First-principles data

At the r2SCAN level, C interstitial at the asymmetric Σ17 (1 -5 5)/(-7 -1 1) grain boundary in bcc Mo (misorientation 61.9°) (rank 27 among 64 sites, lowest MLIP energy first, solute density 0.71 nm⁻²) (remark: not checked against measurements) shows a segregation energy relative to the most stable bulk Mo site (negative = bound) of -0.93 eV.